Computed values

potassium dichromate in C2/c was studied in DFT (r2SCAN), where its quadrupole coupling size (Cr) equals 12.0 MHz and its highest NQR line (Cr) equals 6.07 MHz. Ce2CoRu in Pmmn was studied in DFT (r2SCAN), where its interband ε2 (3 eV) equals 17 and its interband ε2 (5 eV) equals 9.0. Within r2SCAN+rVV10, CH₃NH₃SnI₃ in Pm is found to have an energy above hull of 41 meV/atom, a cohesive energy of 3.25 eV/atom, a density of 3.67 g/cm³ and a formation energy with spin-orbit coupling of -0.386 eV/atom. Within DFT (r2SCAN), Mn₅Mo₅Si₆ in Amm2 is found to have a magnetisation of 0.73 T and a spin polarisation at Fermi level of 25 %. Within r2SCAN+rVV10, CsCuPaS4 in P21/m is found to have a nearest neighbours (Cu–S) of 2.24 Å, a nearest neighbours (Pa–S) of 2.56 Å and a nearest neighbours (Cs–S) of 3.32 Å. Within DFT (r2SCAN), Rh₄Sm₅ in Pnma is found to have a mean Bader basin volume (Sm) of 19.5 Å³ and a mean Bader basin volume (Rh) of 27.4 Å³. Within DFT (r2SCAN), MgP₂Pt₂Y in P6₃/mmc is found to have a resistivity times mean free path along worst axis of 17.5 ×10⁻¹⁶ Ω m². Cu₃Ga₅Y₂ in Ibam was studied in DFT (r2SCAN), where its field gradient Vzz (Y) equals 3.64 ×10²¹ V/m² and its field gradient's asymmetry (Y) equals 0.13. Within r2SCAN+rVV10, C₁₁H₈Cl₂N₂OZn in C2/c is found to have an elastic constant (C44) of 10.3 GPa, an elastic constant (C55) of 9.6 GPa, an elastic constant (C66) of 5.0 GPa, an elastic constant (C15) of 1.5 GPa, an elastic constant (C25) of -1.4 GPa and an elastic constant (C35) of 5.8 GPa. Within r2SCAN+U+rVV10 shifted to the HSE06 gap, TlCaVBr6 in C2/c is found to have a calculated onset above band gap of 0.25 eV, an onset of direct absorption at 10 per μm of 3.72 eV, a direct absorption at 589 nm of 0.098 per μm and an efficiency of an ideal solar cell 0.5 μm thick by direct absorption of 15.9 %. Within r2SCAN+rVV10, Rb3CaHg2Cl9 in P-3m1 is found to have a formation energy of -1.82 eV per atom. CePdZn in P6̄2m was studied in DFT (r2SCAN), where its mean Bader charge (Ce) equals 1.39 e, its mean Bader charge (Pd) equals -1.22 e and its mean Bader charge (Zn) equals -0.17 e. Within r2SCAN+U, LaMnO₆SbSr in Pc is found to have an electron effective mass of 0.54 electron masses. Within r2SCAN+rVV10, Br₆Cs₂Rb₃Tl in C2/m is found to have an energy above hull of 30 meV/atom, a cohesive energy of 3.08 eV/atom, a density of 4.01 g/cm³ and a formation energy with spin-orbit coupling of -1.791 eV/atom. Within r2SCAN+rVV10, Br₃RbZn in Cmc2₁ is found to have an electrons per atom (filled shells, Rb 4p) of 6.0, a band centre from the valence band top (filled shells, Rb 4p) of -9.31 eV, an electrons per atom (filled shells, Zn 3d) of 10, a band centre from the valence band top (filled shells, Zn 3d) of -5.38 eV, an electrons per atom (filled shells, Br 4p) of 5.7 and a band centre from the valence band top (filled shells, Br 4p) of -1.23 eV. Ag₂F₄MoO₂ in C2/m was studied in r2SCAN+rVV10, where its mean Bader basin volume (Ag) equals 17.9 Å³, its mean Bader basin volume (Mo) equals 8.3 Å³, its mean Bader basin volume (O) equals 12.7 Å³ and its mean Bader basin volume (F) equals 12.3 Å³. AlMoTiV in F4̄3m was studied in DFT (r2SCAN), where its nearest neighbours (Ti–Al) equals 2.70 Å, its nearest neighbours (Ti–Mo) equals 2.70 Å and its nearest neighbours (V–Mo) equals 2.70 Å. Within r2SCAN shifted to the HSE06 gap + spin-orbit coupling, cesium uranyl bromide in P2₁/c is found to have a refractive index at long wavelengths of 1.78, an electronic permittivity of 3.16, a refractive index at 589 nm of 1.83, a birefringence at long wavelengths of 0.042, a birefringence at 589 nm of 0.065 and a Abbe number of 17. Within r2SCAN+rVV10, Au₂Te₂Y₅ in Cmce is found to have a states at the Fermi level of 0.66 per eV per atom. Within DFT (r2SCAN), Ag₃F₂I in C2/m is found to have a mean Bader basin volume (Ag) of 20.8 Å³, a mean Bader basin volume (I) of 38.4 Å³ and a mean Bader basin volume (F) of 13.9 Å³. In₇Pt₄Sr₃ in C2/m was studied in DFT (r2SCAN), where its volume equals 23.6 Å³ per atom. Within r2SCAN+rVV10, Ag₂PRbSe₄ in I222 is found to have a volume of 26.3 Å³ per atom. AlCs₃Sb₂ in Ibam was studied in r2SCAN+rVV10 shifted to the HSE06 gap, where its calculated onset above band gap equals 0.34 eV, its onset of direct absorption at 10 per μm equals 1.99 eV, its direct absorption at 589 nm equals 16 per μm and its efficiency of an ideal solar cell 0.5 μm thick by direct absorption equals 22.9 %. Within DFT (r2SCAN), Au₄GeMg₂Zn in R3̄m (remark: elastically unstable) is found to have an elastic constant (C11) of 139 GPa, an elastic constant (C12) of 94.0 GPa, an elastic constant (C13) of 73.4 GPa, an elastic constant (C33) of 137 GPa, an elastic constant (C44) of 10.1 GPa and an elastic constant (C14) of -18.6 GPa.